First-principles data

Q: What does HISS give for cubic ZnCuYMg (F4̄3m, #216) (constrained to the MgScCuZn lattice)?
A: The lowest zone-center optical phonon frequency (negative if imaginary) is 122.4 cm⁻¹.